DFT results

Compound & Space group & Case & Theory & Remark & Result \\
\hline
AlMg$_2$ & C2/c & - & OFR2 & - & average DOS within approximately ±0.2 eV of the Fermi level 0.439 states/eV per atom \\
FeLa & Cmcm & with the lattice vectors of LaPd & r2SCAN meta-GGA & - & average DOS within approximately ±0.2 eV of the Fermi level 1.161 states/eV per atom; Fermi velocity averaged over the Fermi surface 2.750 10⁵ m/s; near-E$_F$ spin polarization -24.06 %; highest spin magnetic moment among all atomic sites 2.777 Bohr magnetons \\
Ti3MoRu3Co & P4mm & - & r2SCAN meta-GGA & - & average DOS within approximately ±0.2 eV of the Fermi level 0.402 states/eV per atom; near-E$_F$ spin polarization 17.92 %; VRH shear modulus G 107.2 GPa; VRH-averaged elastic modulus E 277.9 GPa; elastic stiffness coefficient c$_{11}$ 389.8 GPa; elastic stiffness coefficient c$_{12}$ 131.6 GPa \\
NbAl6 & C2/m & +1.6% uniaxial strain along [001] & r2SCAN meta-GGA & - & average DOS within approximately ±0.2 eV of the Fermi level 0.450 states/eV per atom; total energy per atom referenced to zero strain 2.339 meV/atom; uniaxial stress (+ tensile, − compressive) 2.953 GPa \\
Cu$_2$Mn$_3$Zn$_3$ & Immm & - & r2SCAN meta-GGA & - & average DOS within approximately ±0.2 eV of the Fermi level 0.426 states/eV per atom; near-E$_F$ spin polarization -43.86 %; highest spin magnetic moment among all atomic sites 3.853 Bohr magnetons \\
Cu$_2$SnZr & P6$_3$/mmc & (0001)-plane biaxial strain: -2.4% & SOGGA & - & average DOS within approximately ±0.2 eV of the Fermi level 0.211 states/eV per atom; total energy per atom referenced to zero strain 17.98 meV/atom; average of the two in-plane principal stresses (tension taken as positive) -7.381 GPa \\
CoNb$_3$Ni$_2$Si$_3$ & P3m1 & (0001)-plane biaxial strain: +0.5% & LAK & doubtful: the average over energy may be far from the value at the Fermi level itself, and can even change the other way & average DOS within approximately ±0.2 eV of the Fermi level 0.453 states/eV per atom \\
beta-MoB2 & R-3m & - & OFR2 & - & average DOS within approximately ±0.2 eV of the Fermi level 0.313 states/eV per atom \\
CuHg$_7$ & Cmmm & - & DFT (PBEsol) & - & average DOS within approximately ±0.2 eV of the Fermi level 0.315 states/eV per atom \\
Au$_2$CCa$_4$NRh$_2$ & I4/mmm & with the lattice vectors of Sr$_4$Rh$_2$Au$_2$CN & WC & - & average DOS within approximately ±0.2 eV of the Fermi level 0.304 states/eV per atom \\
PtS$_3$SeW & P3m1 & - & vdW-DF3-opt2 & - & average DOS within approximately ±0.2 eV of the Fermi level 0.162 states/eV per atom \\
Co$_4$Fe$_5$Ni & P4/m & under +1.5% shear between [100] and [001] & optPBE-vdW & - & average DOS within approximately ±0.2 eV of the Fermi level 0.994 states/eV per atom; near-E$_F$ spin polarization -72.39 %; highest spin magnetic moment among all atomic sites 2.664 Bohr magnetons \\
WTiS4 & Cm & - & DFT-LDA & - & average DOS within approximately ±0.2 eV of the Fermi level 0.550 states/eV per atom \\
Nb4HgAlC2 & P-6m2 & - & MN15-L & - & average DOS within approximately ±0.2 eV of the Fermi level 0.365 states/eV per atom \\
FeSn4 & P4/mcc & +1.5% biaxial strain in the (001) plane, other dimensions held & optB88-vdW & doubtful & average DOS within approximately ±0.2 eV of the Fermi level 0.435 states/eV per atom \\
AgTi$_2$ & Cmmm & - & DFT (PBEsol) & - & average DOS within approximately ±0.2 eV of the Fermi level 1.649 states/eV per atom; near-E$_F$ spin polarization 8.05 %; VRH shear modulus G 28.79 GPa; VRH-averaged elastic modulus E 80.10 GPa; highest spin magnetic moment among all atomic sites 0.416 Bohr magnetons; polycrystalline Poisson's ratio ν (Hill average) 0.391 \\
CoGeY & P6$_3$/mmc & with the lattice vectors of UCoGe & HSE06 hybrid DFT & - & average DOS within approximately ±0.2 eV of the Fermi level 0.331 states/eV per atom; near-E$_F$ spin polarization -25.53 %; highest spin magnetic moment among all atomic sites 1.267 Bohr magnetons \\
AlF$_3$Nb & Pm-3m & with the lattice vectors of NbGaF$_3$ & HSE06 hybrid DFT & - & average DOS within approximately ±0.2 eV of the Fermi level 1.041 states/eV per atom \\
NbGe2 & I4/mmm & +0.75% biaxial strain in the (001) plane & HSE06 hybrid DFT & - & average DOS within approximately ±0.2 eV of the Fermi level 0.257 states/eV per atom; Fermi velocity averaged over the Fermi surface 8.376 10⁵ m/s; total energy per atom referenced to zero strain 1.820 meV/atom; average of the two in-plane principal stresses (tension taken as positive) 2.639 GPa \\
Nb$_4$Ti & C2/m & uniaxially strained by +1.6% along [100], zero transverse strain & TASK & - & average DOS within approximately ±0.2 eV of the Fermi level 1.218 states/eV per atom \\
LaPRu$_2$Si & I4mm & with the lattice vectors of SrRu$_2$SiP & TASK & - & average DOS within approximately ±0.2 eV of the Fermi level 0.400 states/eV per atom \\
Ag$_2$AlBaMg & I-4m2 & - & MN15-L & - & average DOS within approximately ±0.2 eV of the Fermi level 0.567 states/eV per atom \\
CrNb$_3$ & Immm & - & r2SCAN meta-GGA & - & average DOS within approximately ±0.2 eV of the Fermi level 1.030 states/eV per atom; Fermi velocity averaged over the Fermi surface 4.137 10⁵ m/s; energy relative to the C2/m phase 1.27 meV/atom \\
Ir$_2$MgSc$_4$ & R-3m & - & r2SCAN meta-GGA & - & average DOS within approximately ±0.2 eV of the Fermi level 0.827 states/eV per atom; VRH shear modulus G 21.72 GPa; VRH-averaged elastic modulus E 61.02 GPa; elastic stiffness coefficient c$_{11}$ 128.0 GPa; elastic stiffness coefficient c$_{12}$ 91.81 GPa; elastic stiffness coefficient c$_{13}$ 97.42 GPa \\
Au$_2$Co$_2$CuSb & P-6m2 & - & DFT-LDA & - & average DOS within approximately ±0.2 eV of the Fermi level 1.119 states/eV per atom; near-E$_F$ spin polarization -45.44 %; highest spin magnetic moment among all atomic sites 1.295 Bohr magnetons \\
AgGaSc & P-62m & - & DFT (PBEsol) & - & average DOS within approximately ±0.2 eV of the Fermi level 0.459 states/eV per atom \\
NiCuPt & Imma & at 4.5 GPa & HSE03 & - & average DOS within approximately ±0.2 eV of the Fermi level 0.292 states/eV per atom; near-E$_F$ spin polarization -22.28 %; highest spin magnetic moment among all atomic sites 0.824 Bohr magnetons \\
MnNiSi4 & P4/mmm & - & DFT-LDA & - & average DOS within approximately ±0.2 eV of the Fermi level 0.441 states/eV per atom \\
C$_4$MoV$_5$ & P4/m & - & r2SCAN meta-GGA & - & average DOS within approximately ±0.2 eV of the Fermi level 0.458 states/eV per atom \\
WAs$_2$ (tungsten diarsenide) & C2/m & - & OFR2 & - & average DOS within approximately ±0.2 eV of the Fermi level 0.388 states/eV per atom \\
AlCd$_3$Pt$_4$ & I4/mmm & - & DFT (PBEsol) & - & average DOS within approximately ±0.2 eV of the Fermi level 0.221 states/eV per atom; VRH shear modulus G 62.63 GPa; VRH-averaged elastic modulus E 168.1 GPa; elastic stiffness coefficient c$_{11}$ 234.8 GPa; elastic stiffness coefficient c$_{12}$ 146.5 GPa; elastic stiffness coefficient c$_{13}$ 146.8 GPa \\
AuCu$_2$Ni$_3$ & P6/mmm & - & r2SCAN meta-GGA & - & average DOS within approximately ±0.2 eV of the Fermi level 0.844 states/eV per atom; near-E$_F$ spin polarization -62.67 %; highest spin magnetic moment among all atomic sites 0.480 Bohr magnetons \\